Computed values

Within MACE-MPA-0 (machine-learned potential), AlIn2PdPtRhZr3 (Pm, #6) is found to have a VRH shear modulus G of 43.00 GPa, a Hill Young's modulus E_H of 114.8 GPa, a highest Γ-point phonon frequency of the simulation cell of 300.6 1/cm, a ν_VRH of 0.335, a longitudinal wave speed c_L in a polycrystal of 4.367 km/s and a polycrystalline shear wave velocity of 2.175 km/s.
Within PET-OMat-S (machine-learned potential), TiPdNiAu intermetallic (I-4m2, #119) is found to have a VRH shear modulus G of 60.80 GPa, a Hill Young's modulus E_H of 163.3 GPa, a stiffness matrix element C11 of 213.2 GPa, a stiffness matrix element C12 of 164.5 GPa, a stiffness matrix element C13 of 141.0 GPa and a stiffness matrix element C33 of 239.9 GPa.
Within SevenNet-0 (machine-learned potential), HfPd4In3 intermetallic (I4/mmm, #139) (remark: doubtful: it relaxed to a cell whose proportions differ from the given one's by over 8%) is found to have a VRH shear modulus G of 18.68 GPa, a Hill Young's modulus E_H of 53.44 GPa, a stiffness matrix element C11 of 157.0 GPa, a stiffness matrix element C12 of 96.49 GPa, a stiffness matrix element C13 of 136.2 GPa and a stiffness matrix element C33 of 164.9 GPa.
Within PBEsol, As2O8SiSr (C2/m, #12) is found to have a VRH shear modulus G of 54.26 GPa, a Hill Young's modulus E_H of 131.3 GPa, a ν_VRH of 0.210, a longitudinal wave speed c_L in a polycrystal of 5.826 km/s and a polycrystalline shear wave velocity of 3.531 km/s.
Cu2HgSiTe4 (Pmn21) was studied in PET-MAD-S 1.6+D3(BJ) (machine-learned potential), where its VRH shear modulus G equals 21.75 GPa, its Hill Young's modulus E_H equals 57.65 GPa, its highest Γ-point phonon frequency of the simulation cell equals 351.5 1/cm, its ν_VRH equals 0.325, its longitudinal wave speed c_L in a polycrystal equals 3.591 km/s and its polycrystalline shear wave velocity equals 1.828 km/s.
Ca2RuGa3 intermetallic (P6_3/mmc, #194) was studied in PET-OMAD-S (machine-learned potential), where its VRH shear modulus G equals 39.76 GPa, its Hill Young's modulus E_H equals 100.0 GPa, its stiffness matrix element C11 equals 104.2 GPa, its stiffness matrix element C12 equals 36.94 GPa, its stiffness matrix element C13 equals 52.42 GPa and its stiffness matrix element C33 equals 141.9 GPa.
Ba2LaFeO6 (barium lanthanum iron oxide) (Fm-3m, #225) was studied in PBEsol (remark: not the ground state), where its VRH shear modulus G equals 53.93 GPa, its Hill Young's modulus E_H equals 143.1 GPa, its stiffness matrix element C11 equals 260.5 GPa, its stiffness matrix element C12 equals 76.39 GPa, its stiffness matrix element C44 equals 37.13 GPa and its maximum atom-resolved spin moment equals 2.377 Bohr magnetons.
Within PET-OMAD-S (machine-learned potential), SrHg2InSb (strontium mercury indium antimonide) (C2/m, #12) is found to have a VRH shear modulus G of 16.17 GPa, a Hill Young's modulus E_H of 43.05 GPa, a highest Γ-point phonon frequency of the simulation cell of 146.2 1/cm, a ν_VRH of 0.331, a longitudinal wave speed c_L in a polycrystal of 2.691 km/s and a polycrystalline shear wave velocity of 1.351 km/s.
Sr2BeP2 (strontium beryllium phosphide) (Cmc2_1, #36) was studied in PET-OMAD-S (machine-learned potential), where its VRH shear modulus G equals 30.67 GPa, its Hill Young's modulus E_H equals 75.68 GPa, its ν_VRH equals 0.234, its longitudinal wave speed c_L in a polycrystal equals 5.079 km/s, its polycrystalline shear wave velocity equals 2.994 km/s and its Θ_D (elastic) equals 342.9 K.
Within PET-OMAD-S (machine-learned potential), SrLa2Ag6 intermetallic (P6/mmm, #191) (remark: doubtful: it relaxed to a cell whose proportions differ from the given one's by over 8%) is found to have a VRH shear modulus G of 18.85 GPa, a Hill Young's modulus E_H of 50.38 GPa, a stiffness matrix element C11 of 101.9 GPa, a stiffness matrix element C12 of 61.02 GPa, a stiffness matrix element C13 of 38.22 GPa and a stiffness matrix element C33 of 45.16 GPa.
La2OS2 (Cmc21) was studied in SevenNet-l3i5 (machine-learned potential), where its VRH shear modulus G equals 28.87 GPa, its Hill Young's modulus E_H equals 76.24 GPa, its ν_VRH equals 0.321, its longitudinal wave speed c_L in a polycrystal equals 4.612 km/s, its polycrystalline shear wave velocity equals 2.370 km/s and its Θ_D (elastic) equals 277.3 K.
Within MACE-MPA-0 (machine-learned potential), LaSm3N4 (Pm-3m) is found to have a VRH shear modulus G of 92.75 GPa, a Hill Young's modulus E_H of 228.4 GPa, a highest Γ-point phonon frequency of the simulation cell of 344.0 1/cm, a ν_VRH of 0.231, a longitudinal wave speed c_L in a polycrystal of 5.787 km/s and a polycrystalline shear wave velocity of 3.421 km/s.
Within PET-MAD-S 1.6+D3(BJ) (machine-learned potential), SrCa5SeTe5 (Cm) is found to have a VRH shear modulus G of 26.39 GPa, a Hill Young's modulus E_H of 65.36 GPa, a highest Γ-point phonon frequency of the simulation cell of 224.8 1/cm, a formation energy referenced to the C2/m phases of Sr6SeTe5 and Ca6SeTe5 of 4.816 meV atom⁻¹, a ν_VRH of 0.238 and a longitudinal wave speed c_L in a polycrystal of 4.174 km/s.
Within PET-MAD-S 1.6 (machine-learned potential), Ga2In8As3PSb6 (Pm) is found to have a VRH shear modulus G of 23.14 GPa, a Hill Young's modulus E_H of 59.92 GPa, a highest Γ-point phonon frequency of the simulation cell of 299.6 1/cm, a formation energy referenced to the R3m phases of GaIn4As2Sb3 and GaIn4P2Sb3 of 0.141 meV atom⁻¹, a ν_VRH of 0.295 and a Vickers hardness (empirical model) of 3.494 GPa.
Y3In3ZrTe8 (yttrium indium zirconium telluride) (R-3m, #166) was studied in PBEsol, where its VRH shear modulus G equals 21.86 GPa, its Hill Young's modulus E_H equals 52.00 GPa, its stiffness matrix element C11 equals 57.13 GPa, its stiffness matrix element C12 equals 12.07 GPa and its stiffness matrix element C13 equals 15.72 GPa.
Within PET-OMat-S (machine-learned potential), Co3Pt3Ni2 intermetallic (Immm, #71) is found to have a VRH shear modulus G of 91.11 GPa, a Hill Young's modulus E_H of 229.1 GPa, a ν_VRH of 0.257, a longitudinal wave speed c_L in a polycrystal of 4.420 km/s, a polycrystalline shear wave velocity of 2.527 km/s and a Θ_D (elastic) of 357.4 K.